At the hybrid DFT (HSE06) level, Li2SrSnTe3Se (Cm) (remark: doubtful: it includes the strain energy of another functional's geometry) shows an energy of mixing from Li2SrSnSe4 and Li2SrSnTe4 in the I-42m structure of 7.978 meV/atom.